DFT-PBEsol predicts that a (010)-oriented surface of Hf2NiP in P21/m (film thickness 3.6 Å) has a surface energy of 2.42 J/m². DFT-HSE06 predicts that a (100)-oriented surface of Zr2MoN3 in C2/m (film thickness 5.7 Å) (remark: doubtful: it includes the strain energy of another functional's geometry) has a surface energy of 2.42 J/m². PET-MAD-S 1.6 (machine-learned potential) gives a (100)-oriented surface of Ti3SnC in P4/mbm (film thickness 11.8 Å) (remark: doubtful) a surface energy of 2.34 J/m². WC gives a (110)-oriented surface of CdF2 in P42/mnm (film thickness 14.5 Å) (remark: doubtful: it includes the strain energy of another functional's geometry) a surface energy of 0.40 J/m². DFT-PBEsol predicts that a (110)-oriented surface of L21 TaNi2Ga (film thickness 8.4 Å) has a surface energy of 2.17 J/m². DFT (LDA) gives a (100)-oriented surface of Cu5Ge in C2/m (film thickness 15.3 Å) (remark: doubtful: it includes the strain energy of another functional's geometry) a surface energy of 1.69 J/m². DFT-PBEsol predicts that a (11-20)-oriented surface of Zr2GaN in R3m (film thickness 4.8 Å) has a surface energy of 1.93 J/m². DFT-r2SCAN predicts that a (11-20)-oriented surface of Li2NbVSe4 in P-6m2 (film thickness 5.1 Å) (remark: doubtful: it includes the strain energy of another functional's geometry) has a surface energy of 0.86 J/m². HSE12s predicts that a (100)-oriented surface of MoB in I41/amd (film thickness 4.7 Å) (remark: doubtful: it includes the strain energy of another functional's geometry) has a surface energy of 4.08 J/m². DFT-PBEsol predicts that a (11-20)-oriented surface of SrPdSb in P-6m2 (film thickness 6.8 Å) has a surface energy of 1.01 J/m². DFT-r2SCAN gives a (101)-oriented surface of BaLa2Zn3 in P4/mmm (film thickness 14.3 Å) a surface energy of 0.87 J/m². r²SCAN+SOC predicts that a (10-10)-oriented surface of Ca2Pd6Ge3 in P-62m (film thickness 18.9 Å) (remark: doubtful: it includes the strain energy of another functional's geometry) has a surface energy of 1.04 J/m². DFT-PBEsol gives a (100)-oriented surface of YScAs in P4/nmm (film thickness 6.1 Å) a surface energy of 1.35 J/m². DFT-r2SCAN predicts that the (11-20) surface of Ir3Co in P-6m2 (5.4 Å film) (remark: doubtful) has a surface energy of 3.03 J/m². r²SCAN+rVV10 gives a (100)-oriented surface of NaCoF3 in Pnma (film thickness 5.6 Å) (remark: not the ground state; doubtful: it includes the strain energy of another functional's geometry) a surface energy of 0.70 J/m². DFT-r2SCAN predicts that a (110)-oriented surface of Ba3Au in Cmcm (film thickness 12.6 Å) has a surface energy of 0.45 J/m². DFT-HSE06 predicts that a (010)-oriented surface of Rh2CuAl8 in C2/m (film thickness 6.8 Å) (remark: doubtful: it includes the strain energy of another functional's geometry) has a surface energy of 1.24 J/m². DFT (LDA) predicts that a (110)-oriented surface of MnAuAg in I4mm (film thickness 7.1 Å) (remark: doubtful: it includes the strain energy of another functional's geometry) has a surface energy of 1.68 J/m². SevenNet-l3i5+D3(BJ) (machine-learned potential) predicts that a (101)-oriented surface of Zr2TiO6 in P42/mnm (film thickness 8.5 Å) has a surface energy of 1.21 J/m². optPBE-vdW gives a (100)-oriented surface of Mg2Ir2Al in Immm (film thickness 5.8 Å) a surface energy of 1.86 J/m². DFT-PBEsol predicts that a (100)-oriented surface of CoPt4Ni4 in I4/mmm (film thickness 15.8 Å) has a surface energy of 2.51 J/m². DFT-r2SCAN gives a (010)-oriented surface of Ba2SeTe in Pmmn (film thickness 10.2 Å) a surface energy of 0.30 J/m². PET-OMat-S (machine-learned potential) gives the (110) surface of Sc3ZnAl2 in P4/mmm (9.3 Å film) (remark: doubtful: the cells may differ in a second way, such as a distortion that only some of them made, so their differences needn't come from the stated change) a surface energy of 1.26 J/m². PET-OMAD-S (machine-learned potential) predicts that a (001)-oriented surface of LaTaO4 in I41/a (film thickness 5.7 Å) has a surface energy of 0.36 J/m². DFT-r2SCAN predicts that a (110)-oriented surface of Ba2SrZn in P4mm (film thickness 11.4 Å) has a surface energy of 0.38 J/m². DFT-PBEsol predicts that a (100)-oriented surface of ZrSnO4 in I-4m2 (film thickness 5.9 Å) has a surface energy of 0.95 J/m². DFT-HSE06 predicts that a (11-20)-oriented surface of Ni2AgIn2 in P3m1 (film thickness 6.4 Å) (remark: doubtful: it includes the strain energy of another functional's geometry) has a surface energy of 1.05 J/m². DFT-PBEsol predicts that a (100)-oriented surface of Mn3B4 in Immm (film thickness 4.4 Å) (remark: doubtful) has a surface energy of 3.55 J/m². vdW-DF3-opt2 predicts that a (101)-oriented surface of WPtAu in P4/nmm (film thickness 8.1 Å) (remark: doubtful: it includes the strain energy of another functional's geometry) has a surface energy of 2.15 J/m². PET-OMat-S (machine-learned potential) gives the (110) surface of Fe2PtPd in P4/mmm (3.8 Å film) a surface energy of 1.95 J/m². DFT-r2SCAN gives a (001)-oriented surface of BaTeO4 in P21/c (film thickness 13.5 Å) a surface energy of 0.50 J/m². optPBE-vdW predicts that a (11-20)-oriented surface of Cs2NaFeH6 in P-3m1 (film thickness 12.3 Å) (remark: doubtful: it includes the strain energy of another functional's geometry) has a surface energy of 0.28 J/m².